DFT-r2SCAN run on Ta5Rh4Pt (space group #123), (1 1 0) surface plane, 4.0 Å slab finished: electronic DOS in a window of about ±0.2 eV centered on the Fermi energy = 0.877 states/eV per atom
DFT-PBEsol run on CrCo2Zn2 (space group #139) finished: electronic DOS in a window of about ±0.4 eV centered on the Fermi energy = 0.740 states/eV per atom
DFT (LDA) run on Y8BTe4S3 (space group #166) finished: electronic DOS in a window of about ±0.4 eV centered on the Fermi energy = 0.337 states/eV per atom
DFT-r2SCAN run on Si2GeC2 (space group Cm) finished: average distance from Ge to its 2 nearest neighbors = 2.137 angstrom, average distance from Si to its 2 nearest neighbors = 1.914 angstrom